* LaZn4Ga2 [Cmmm]: r2SCAN density of states within about 0.2 eV of the Fermi energy 0.308 states/eV per atom
* intermetallic NiAg4Cu3 [C2/m, #12], on the lattice of Ag4PtCu3: r2SCAN density of states within about 0.2 eV of the Fermi energy 0.312 states/eV per atom, largest on-site spin moment 0.000 μ_B
* intermetallic Nb3Ni4 [I4/mmm, #139], on the lattice of Nb3Pt4: r2SCAN density of states within about 0.2 eV of the Fermi energy 0.674 states/eV per atom
* Ta9Ir [C2/m], +2% uniaxial strain along [010]: LDA density of states within about 0.2 eV of the Fermi energy 0.914 states/eV per atom